Mn2CoPd [P4/mmm], (110) surface, 8.3 Å film | DFT-PBEsol | mean nearest-neighbour (NN) spacing: 2.469 angstrom | extent of the slab's atomic coordinates along the surface normal: 6.221 angstrom | minimum distance between any two atoms: 2.356 angstrom
Ge3C [R3m], P substituting for Ge (site 9 of 12), 8.33% P | AM05 | mean density of states in a window of roughly ±0.4 eV centred on EF: 0.159 states/eV per atom
MnPtSb, (110) film, about 11 Å thick, with Cu for the outermost Mn | DFT-PBE | mean nearest-neighbour (NN) spacing: 2.613 angstrom | out-of-plane distance between the outermost atoms: 9.123 angstrom | nearest-neighbour separation between a substitutional atom and the host film: 2.591 angstrom
ordered Sn0.25Ge0.75O2 [#21] | WC (remark: doubtful: it includes the strain energy of another functional's geometry) | excess enthalpy over a mechanical mixture of I41/amd SnO2 and I41/amd GeO2: 35.59 meV per atom
ordered Sn0.5Ge0.5S0.5Se0.5 [#160], (11-20) face, film thickness 4.0 Å | DFT (LDA) | EA: 4.0 eV
ordered AlSe0.5S0.5 [#160], point defect V_Al⁰ (next to 1 Al and 3 Se), calculated in a cell of 28 atoms | PBE+D3(BJ) | mean outward displacement of first-shell atoms from the defect site: -0.695 angstrom | maximum host-atom displacement: 1.125 angstrom
ordered Rb0.5Na0.5HO [#6], point defect Ag_Na, substitution level 1/6 | DFT-PBEsol | substitutional energy: 1.9 eV
hafnium zirconium sulfide Hf2ZrS6 [#162], free-standing 2D crystal, 1 layer thick | DFT (LDA) (remark: doubtful: it includes the strain energy of another functional's geometry) | E_f: -1.7 eV/atom
ordered Hf0.75Zr0.25O2 [#1] | DFT-PBE | mean bond length at the Zr site for 7-fold coordination: 2.171 angstrom
Ni2MnGa intermetallic, (100)-oriented slab, ~8 Å thick ({110} of the parent tetragonal lattice), outermost Mn replaced by Sc | DFT-PBEsol | net magnetic moment μ: 0.5 Bohr magnetons per atom
platinum disulfide [#164], free-standing 2D crystal, 2-layer slab | PBE+D3(BJ) | me*: 0.37 m_e
ordered Cd0.4Zn0.6S0.6Se0.4 [#160], (11-20) face, film thickness 3.9 Å | DFT (LDA) | E_surf: 0.4 J/m²
ordered Sn0.25Ge0.75 [#115] | DFT-PBEsol | average volume per atom: 26 Å^3/atom
IrMn intermetallic [#123], (1 1 0) face, film thickness 3.7 Å | DFT-PBEsol | WF: 5.1 eV
ScGaAlInO6 [R3] | DFT-PBE | me*: 0.35 m_e
Fe2CoPt3Ni2 intermetallic [#160] | revPBE (remark: doubtful: it includes the strain energy of another functional's geometry) | excess enthalpy over a mechanical mixture of R3m FeCo2Ni and R3m FePt2Ni: 25.24 meV per atom
ordered Co2Hf0.5Zr0.5Si2 [#12], (0 1 0) face, film thickness 5.5 Å | WC | WF: 4.4 eV
orthorhombic osmium diboride, point defect B_i⁰, calculated in a cell of 24 atoms | DFT-PBEsol | mean density of states in a window of roughly ±0.4 eV centred on EF: 0.233 states/eV per atom
RuSeTe [Pmn21], neutral Se interstitial, 24-atom cell, from the pure elements | DFT-PBE | E_f: 3.9 eV
indium gallium selenide In5GaSe6 [#8], free-standing 2D crystal, 1 layer thick | rVV10 | E_f: -0.4 eV/atom
sodium copper selenide NaCuSe [#129], point defect Xe_i⁰, 24-atom supercell, referenced to the pure elements | DFT-PBEsol | E_f: 5.0 eV
Ti2CN [P4/mmm], (110) surface, 4.2 Å film | DFT-r2SCAN | mean density of states in a window of roughly ±0.2 eV centred on EF: 0.340 states/eV per atom
pyrite-type palladium diselenide, point defect Cu_Pd, 12.5% Cu-doped | DFT-PBE | mean density of states in a window of roughly ±0.4 eV centred on EF: 0.552 states/eV per atom
layered hexagonal AlN [P63/mmc], (10-10) surface, 8.6 Å film | DFT-PBEsol | EA: 2.9 eV [measured: AlN (P63mc): electron affinity = 1.9 eV]